Simulation summary

Formula  Space group  Case  Method  Remark  Result
In8N7Sb  P-4m2  -  PET-OMAD-S (machine-learned potential)  -  elastic constant C44 53.17 GPa; Poisson's ratio (Voigt–Reuss–Hill average) 0.339; H_V (empirical estimate) 5.908 GPa; longitudinal sound velocity v_l (polycrystalline) 4.848 km/s; speed of sound (shear waves, polycrystal) 2.392 km/s; Debye temperature from elastic constants 309.3 K
Pd4Co3Fe2  C2/m  -  PET-OMat-S (machine-learned potential)  -  volume 13 Å³/atom
Zn6Mn  Cmmm  -  DFT (PBEsol)  -  magnetic moment 0.4 μB/atom
GaBPAs  R3m  -  BEEF-vdW  -  volume 17 Å³/atom
ordered In1.5Ga0.5NAs  Pmm2  -  DFT (r2SCAN)  -  calculated density 6.122 g/cm³; nearest-neighbor distance averaged over all atoms 2.244 Å; lattice parameter along the a axis 3.779 Å; cell length b 7.785 Å; c-axis lattice parameter 5.458 Å; average Ga-site bond length (2 nearest neighbors) 2.128 Å
VHf4S8Te2  P3m1  -  MVS  -  magnetic moment 0.1 μB/atom
Pt6Eu2Si  C2/m  -  DFT (PBEsol)  -  longitudinal sound velocity v_l (polycrystalline) 3.964 km/s; speed of sound (shear waves, polycrystal) 1.926 km/s; Debye temperature from elastic constants 247.1 K
AgAuNiIn  P3m1  -  r²SCAN-L  -  volume 17 Å³/atom
La2FeIr4Si3  P-4m2  -  DFT (PBEsol)  not the ground state  K_0 178 GPa
C6H6BrN  P21/m  at 6 GPa  HSE06+D3(BJ)  -  average electron effective mass 2.29 m0
BiSc4S3  I4/mmm  -  MACE-MPA-0 (machine-learned potential)  -  K_0 78 GPa
Al2PdNi5  I4/mmm  -  hybrid DFT (HSE06)  doubtful  volume 12 Å³/atom